Computed values

## (0001) surface of AlN with three fluorine atoms for every four outermost aluminum atoms, Al atom (bonded to 3 Cl, and to 2 F of the surface) of intact adsorbed AlCl3, at a coverage of 1.00/nm²
r2SCAN ΔSCF on r2SCAN+rVV10 geometries results
remark: its lab check passed, but had no case like this; the slab has an unscreened polarization field; partly dissociated, with a bond stretched by over 18%; at best metastable, as a reacted form is lower; a bond of the surface opens
screening component of the substrate-referenced aluminum 2p3/2 binding-energy shift: 0.71 eV